DFT results

Within GGA-PBEsol, a Mg substitutional on Si in CoSi2 [Fm-3m, No. 225] (remark: not checked against measurements) is found to have a defect formation energy relative to the lowest-energy Mg site at the Co-rich limit where a native defect becomes spontaneous of 0.00 eV, a defect formation energy relative to the lowest-energy Mg site at the Si-rich limit where a native defect becomes spontaneous of 0.31 eV and a formation energy above that of the most favorable Mg site, for chemical potentials at the middle of their allowed range of 0.10 eV.